DFT results

When a defect pair of a Sr-on-Hf substitution and a W-on-Hf substitution (Sr_Hf–W_Hf) in HfZrO₄ in Pc, monoclinic (polar orthorhombic phase, Hf and Zr in alternate (001) planes, charge +1, spin 1/2, about C1 symmetry, nucleus: W with 7 O at 1.77 to 2.30 Å, part of the defect, 3.77 Å from the atom with the most spin) is calculated with r2SCAN on HSE06 geometries (remark: this charge is never the stable one), the Voronoi spin population of the atom is -0.001 electrons. We ran HSE06 hybrid DFT on a defect pair of a substitutional Au impurity and a vanadium interstitial defect in diamond cubic Si (charge 0, spin 1, about C3v symmetry, nucleus: Si with 3 Si at 2.34 to 2.41 Å, 1 Au at 2.44 Å and 1 V at 2.74 Å, 2.74 Å from the atom with the most spin, mean of 3 alike) and found that its Voronoi spin population of the atom is -0.044 electrons, its s contribution to the site's PAW-sphere spin magnetisation is -0.007 electrons, its p-orbital spin population in the atom's PAW sphere is -0.018 electrons and its d-projected spin magnetization within the atom's PAW sphere is -0.002 electrons. We ran r2SCAN on HSE06 geometries on an Au-on-Si substitution (Au_Si) in zinc-blende SiC (3C polytype, charge +1, spin 1, about C1 symmetry, nucleus: C with 4 Si at 1.88 to 1.89 Å, 2.92 Å from the atom with the most spin, mean of 3 alike) (remark: the ground state is unsure) and found that its Voronoi spin population of the atom is 0.037 electrons. We ran r2SCAN on HSE06 geometries on a defect pair of a F-on-O substitution and a La-on-Hf substitution (F_O–La_Hf) in monoclinic HfO₂ (charge -1, spin 1/2, on the O site with 3 Hf at a mean 2.08 Å, about C1 symmetry, nucleus: Hf with 7 O at 2.05 to 2.23 Å, 3.36 Å from the atom with the most spin) (remark: this charge is never the stable one) and found that its Voronoi spin population of the atom is 0.033 electrons. We ran PBEsol on HSE06 geometries on a defect pair of the P vacancy and a H interstitial defect (V_P–Hᵢ) in zinc-blende GaP in F-43m, cubic (charge +1, spin 1/2, about Cs symmetry, nucleus: P with 4 Ga at 2.34 to 2.36 Å, 2.34 Å from the atom with the most spin) (remark: this charge is never the stable one) and found that its Voronoi spin population of the atom is 0.061 electrons. We ran r2SCAN on HSE06 geometries on a defect pair of a Sr-on-La substitution and a H interstitial defect (Sr_La–Hᵢ) in A-type La₂O₃ (charge -1, spin 1/2, about Cs symmetry, nucleus: La with 7 O at 2.32 to 2.81 Å, 4.76 Å from the atom with the most spin) (remark: this charge is never the stable one) and found that its Voronoi spin population of the atom is 0.004 electrons.